Compound	Space group	Case	Method	Remark	Result
trigonal Al2In3N6Sc	P31m, #157	-	WC	-	calculated bandgap energy 1.23 eV
(110) tetragonal Co5Si surface	P4/mmm, #123	5.4 Å film	HSE	-	calculated bandgap energy 0.00 eV
tetragonal Ga2Se2Te	I4_1md, #109	-	DD-r2SCANH	-	calculated largest energy gap near the Fermi level 3.046 eV; calculated energy separation between the highest filled and lowest empty states 3.046 eV
monoclinic ReS5SeTa2	Cm, #8	-	r2SCAN+rVV10	doubtful: it includes the strain energy of another functional's geometry	E_f -1.09 eV per atom